First-principles data

We ran GFN1-xTB (tight binding) on Ni4GeSi3 (space group Pm) (+2.25% shear strain between [100] and [001]) (remark: doubtful: it relaxed to a cell whose proportions differ from the given one's by over 8%) and found that its strain energy E_s is 0.879 meV per atom and its shearing stress (τ) is 0.862 GPa.